| crystal | symmetry | case | functional | remark | result |
|---|---|---|---|---|---|
| B1 Ge3 Ta5 | P6₃/mcm | r2SCAN-relaxed structure | GGA-PBEsol | - | ρλ along the a axis at constant λ 19.2 ×10⁻¹⁶ Ω m²; (ρ₀λ)_c, constant mean free path 12.3 ×10⁻¹⁶ Ω m²; resistivity times electron mean free path (same λ for all states, from the directional mean of the conductivity) 16.1 ×10⁻¹⁶ Ω m² |
| Cu4 Na1 S4 | P3̄m1 | r2SCAN-relaxed structure | r2SCAN meta-GGA | - | ρλ along the a axis at constant λ 18.7 ×10⁻¹⁶ Ω m²; (ρ₀λ)_c, constant mean free path 3650 ×10⁻¹⁶ Ω m²; resistivity times electron mean free path (same λ for all states, from the directional mean of the conductivity) 27.9 ×10⁻¹⁶ Ω m² |
| parkerite-type Rh₃Bi₂S₂ | - | r²SCAN geometry, cell setting with c < b < a | LAK | - | resistivity times electron mean free path (same λ for all states, from the directional mean of the conductivity) 35.2 ×10⁻¹⁶ Ω m² |
| BaZn2Si2 | I4/mmm | r2SCAN structure | r2SCAN meta-GGA | - | ρλ along the a axis at constant λ 25.3 ×10⁻¹⁶ Ω m²; (ρ₀λ)_c, constant mean free path 38.6 ×10⁻¹⁶ Ω m²; resistivity times electron mean free path (same λ for all states, from the directional mean of the conductivity) 28.6 ×10⁻¹⁶ Ω m² |
| K3Au5Tl | Imma | r2SCAN structure, axes a < c < b | r2SCAN meta-GGA | - | ρλ along the a axis at constant λ 29.3 ×10⁻¹⁶ Ω m²; ρ₀λ product along b (constant mean free path approximation) 50.3 ×10⁻¹⁶ Ω m²; (ρ₀λ)_c, constant mean free path 44.5 ×10⁻¹⁶ Ω m²; resistivity times electron mean free path (same λ for all states, from the directional mean of the conductivity) 39.2 ×10⁻¹⁶ Ω m² |
| B33 HfNi | - | structure optimized with r2SCAN, axes chosen so that b > c > a | HSE06 hybrid DFT | - | ρλ along the a axis at constant λ 12.3 ×10⁻¹⁶ Ω m²; ρ₀λ product along b (constant mean free path approximation) 15.7 ×10⁻¹⁶ Ω m²; (ρ₀λ)_c, constant mean free path 18.6 ×10⁻¹⁶ Ω m²; resistivity times electron mean free path (same λ for all states, from the directional mean of the conductivity) 15.1 ×10⁻¹⁶ Ω m² |
| HfOsSi | Ima2 | r2SCAN structure, axes c < a < b | GGA-PBEsol | - | ρλ along the a axis at constant λ 16.9 ×10⁻¹⁶ Ω m²; ρ₀λ product along b (constant mean free path approximation) 66.3 ×10⁻¹⁶ Ω m²; (ρ₀λ)_c, constant mean free path 53.3 ×10⁻¹⁶ Ω m²; resistivity times electron mean free path (same λ for all states, from the directional mean of the conductivity) 32.3 ×10⁻¹⁶ Ω m² |
| Ca1 Hg3 | P6₃/mmc | r2SCAN-relaxed structure | r2SCAN meta-GGA | - | ρλ along the a axis at constant λ 13.4 ×10⁻¹⁶ Ω m²; (ρ₀λ)_c, constant mean free path 11.2 ×10⁻¹⁶ Ω m²; resistivity times electron mean free path (same λ for all states, from the directional mean of the conductivity) 12.6 ×10⁻¹⁶ Ω m² |
| Ca1 Cu4 In1 | F4̄3m | r2SCAN-relaxed structure | HSE06 hybrid DFT | - | ρ₀ × λ, isotropic constant electron mean free path 11.4 ×10⁻¹⁶ Ω m² |
| Be1 Ni1 | Pm3̄m | - | LAK | not checked against measurements; the lattice has imaginary phonons at 295 K in one or more functionals | ρ₀ × λ, isotropic constant electron mean free path 8.64 ×10⁻¹⁶ Ω m² |
| B20 Na3 | Cmmm | DFT-r2SCAN optimised structure, c0 < a0 < b0 | GGA-PBEsol | - | ρλ along the a axis at constant λ 22.9 ×10⁻¹⁶ Ω m²; ρ₀λ product along b (constant mean free path approximation) 65.4 ×10⁻¹⁶ Ω m²; (ρ₀λ)_c, constant mean free path 44.5 ×10⁻¹⁶ Ω m²; resistivity times electron mean free path (same λ for all states, from the directional mean of the conductivity) 36.8 ×10⁻¹⁶ Ω m² |
| stannite Cu₂ZnGeTe₄ | - | r2SCAN-relaxed structure | GGA-PBEsol | without dispersion, so weakly bound layers or chains may lie too far apart; its Fermi surface is small, so slight doping could change this greatly; it has a gap, or nearly one, in some functional, so may be no metal | ρλ along the a axis at constant λ 183 ×10⁻¹⁶ Ω m²; (ρ₀λ)_c, constant mean free path 193 ×10⁻¹⁶ Ω m²; resistivity times electron mean free path (same λ for all states, from the directional mean of the conductivity) 186 ×10⁻¹⁶ Ω m² |
| Cu1 Ni1 Sb2 | P3̄m1 | r2SCAN-relaxed structure | LAK | - | ρλ along the a axis at constant λ 10.7 ×10⁻¹⁶ Ω m²; (ρ₀λ)_c, constant mean free path 16.4 ×10⁻¹⁶ Ω m²; resistivity times electron mean free path (same λ for all states, from the directional mean of the conductivity) 12.1 ×10⁻¹⁶ Ω m² |
| rocksalt SnAs | Fm3̄m | - | TASK | not checked against measurements | ρ₀ × λ, isotropic constant electron mean free path 9.79 ×10⁻¹⁶ Ω m² |
| cubic Laves phase Al₂La | - | - | r2SCAN meta-GGA | not checked against measurements | ρ₀ × λ, isotropic constant electron mean free path 16.5 ×10⁻¹⁶ Ω m² |
| N1 V3 Zn2 | P4₁32 | r2SCAN-relaxed structure | GGA-PBEsol | - | ρ₀ × λ, isotropic constant electron mean free path 41.5 ×10⁻¹⁶ Ω m² |
| ZrPtSi | Pnma | r2SCAN structure, axes b < a < c | HSE06 hybrid DFT | its Fermi surface is small, so slight doping could change this greatly | ρλ along the a axis at constant λ 208 ×10⁻¹⁶ Ω m²; ρ₀λ product along b (constant mean free path approximation) 107 ×10⁻¹⁶ Ω m²; (ρ₀λ)_c, constant mean free path 201 ×10⁻¹⁶ Ω m²; resistivity times electron mean free path (same λ for all states, from the directional mean of the conductivity) 157 ×10⁻¹⁶ Ω m² |
| MgAl2 | I41/amd | - | GGA-PBEsol | not checked against measurements | ρλ along the a axis at constant λ 7.16 ×10⁻¹⁶ Ω m²; (ρ₀λ)_c, constant mean free path 7.98 ×10⁻¹⁶ Ω m²; product of bulk resistivity and electron mean free path, averaged over current directions, with constant mean free path 7.42 ×10⁻¹⁶ Ω m² |
| Cu2 Se2 Tl1 | I4/mmm | r2SCAN-relaxed structure | LAK | - | ρλ along the a axis at constant λ 17.4 ×10⁻¹⁶ Ω m²; (ρ₀λ)_c, constant mean free path 70.7 ×10⁻¹⁶ Ω m²; resistivity times electron mean free path (same λ for all states, from the directional mean of the conductivity) 23.2 ×10⁻¹⁶ Ω m² |
| B2 Co3 Zr1 | R3̄m | r2SCAN-relaxed structure | r2SCAN + spin-orbit coupling | - | ρλ along the a axis at constant λ 31.0 ×10⁻¹⁶ Ω m²; (ρ₀λ)_c, constant mean free path 9.24 ×10⁻¹⁶ Ω m²; resistivity times electron mean free path (same λ for all states, from the directional mean of the conductivity) 17.4 ×10⁻¹⁶ Ω m² |
| Hf3Ir5B2 | P4/mbm | r2SCAN structure | r2SCAN + spin-orbit coupling | - | ρλ along the a axis at constant λ 285 ×10⁻¹⁶ Ω m²; (ρ₀λ)_c, constant mean free path 5.57 ×10⁻¹⁶ Ω m²; resistivity times electron mean free path (same λ for all states, from the directional mean of the conductivity) 16.1 ×10⁻¹⁶ Ω m² |
| alpha-ZrSi | - | r²SCAN geometry, b < c < a setting | r2SCAN meta-GGA | - | ρλ along the a axis at constant λ 30.7 ×10⁻¹⁶ Ω m²; ρ₀λ product along b (constant mean free path approximation) 30.2 ×10⁻¹⁶ Ω m²; (ρ₀λ)_c, constant mean free path 31.9 ×10⁻¹⁶ Ω m²; resistivity times electron mean free path (same λ for all states, from the directional mean of the conductivity) 30.9 ×10⁻¹⁶ Ω m² |
| Ni3 Sn4 | C2/m | r²SCAN geometry, b < c < a setting | r2SCAN + spin-orbit coupling | - | resistivity times electron mean free path (same λ for all states, from the directional mean of the conductivity) 14.3 ×10⁻¹⁶ Ω m² |
| alpha-Nb₂C | Pnma | r²SCAN geometry, b < c < a setting | LAK | - | ρλ along the a axis at constant λ 41.4 ×10⁻¹⁶ Ω m²; ρ₀λ product along b (constant mean free path approximation) 42.2 ×10⁻¹⁶ Ω m²; (ρ₀λ)_c, constant mean free path 30.5 ×10⁻¹⁶ Ω m²; resistivity times electron mean free path (same λ for all states, from the directional mean of the conductivity) 37.2 ×10⁻¹⁶ Ω m² |